DFT results

Compound; Symmetry; System; experiment; Theory; Remark; Result
PbAs₂Se₂Te₂; R3̄m; 2D slab, 2 monolayers; -; rVV10; -; electron affinity 4.7 eV
Cs2ReCl6; Fm-3m; W substituting for Re, 1 in 4; -; DFT (r2SCAN); -; "net spin moment of the cell 11 μB; largest spin moment on one atom 2.483 μB"
Ru₂GaP(100) surface; P2₁; t_film = 9.4 Å; -; DFT (PBE); -; work function 4.6 eV
TiNbMoSi₆; P2; neutral V_Nb defect, pure-element reservoirs, 36-atom supercell; -; DFT (r2SCAN); -; defect formation energy 4.0 eV
SnSiO₄; Pc; -; -; DFT (r2SCAN); -; volume 16 Å³ per atom
zinc(II) fluoride; Fm3̄m; -; ZnF2 (rutile, P42/mnm): density = 4.95 g/cm³ (296 K, X-ray density); DFT (r2SCAN); -; "lattice constant a 4.986 Å; density 5.541 g/cm³; mean distance to the nearest neighbour 2.159 Å; mean distance from Zn to its 8 nearest neighbours 2.159 Å"
In₄AlP₃Sb₂; R3m; -; -; DFT (PBEsol); -; lowest optical phonon at the zone centre (negative if imaginary) 28.33 cm⁻¹
MoSi2-type Au₂Al(001) surface; -; t_film = 8.8 Å; -; DFT (PBE); doubtful: it includes the strain energy of another functional's geometry; surface energy 1.0 J/m²
Ag₂Al₅(112̄0) surface; R3̄m; t_film = 5.7 Å; -; SevenNet-0 (machine-learned potential); -; surface energy 0.8 J/m²
PbSb2O6-type SrSb2O6; P-31m; (10-11) surface, 3.5 Å film; -; MACE-MPA-0 (machine-learned potential); -; surface energy 0.9 J/m²
FeCoB₂; Pmn2₁; -; -; DFT (PBEsol); -; "lattice constant a 2.984 Å; lattice constant b 5.218 Å; lattice constant c 3.920 Å; density 7.423 g/cm³; mean distance to the nearest neighbour 1.950 Å; shortest distance between two atoms 1.811 Å"
alpha-LiAlO2; R-3m; -; -; PBE0@PBE; -; theoretical band gap 9.0 eV
CuAlSn₂O₆; R3; Zn_Al defect, 1 in every 4 substituted; -; PET-OMAD-S (machine-learned potential); -; substitution energy 3.5 eV
omega-Zr; P6/mmm; -; -; DFT (PBEsol); -; density of states within about 0.4 eV of the Fermi level 1.038 states/eV per atom
W₄SSe₇; Pm; -; -; HSE06@PBE; -; "theoretical widest gap near the Fermi level 1.398 eV; theoretical gap between filled and empty levels 1.398 eV"
FeCoB; Fmmm; -; -; MACE-MPA-0 (machine-learned potential); -; energy of formation -0.3 eV per atom